First-principles data

Q: What does optB88-vdW give for tungsten(IV) sulfide (WS2) in P63/mmc, #194?
A: The Hill shear modulus is 39.78 GPa, the polycrystalline Young's modulus (Hill) is 97.59 GPa, the elastic stiffness coefficient c11 is 238.2 GPa, the elastic stiffness coefficient c12 is 56.12 GPa, the elastic stiffness coefficient c13 is 11.36 GPa and the elastic stiffness coefficient c33 is 52.27 GPa.
When WS2 (P63/mmc) is measured, the Young's modulus is 302.4 GPa (monolayer).